Simulation summary

- potassium lanthanum bismuth sulfide (K<sub>4</sub>LaBi<sub>3</sub>S<sub>8</sub>) (space group R-3m, No. 166): r²SCAN+rVV10 volume 27.0 Å³ per atom
- Gd10Lu3Sc3O24 (space group R3): r2SCAN meta-GGA volume 14.6 Å³ per atom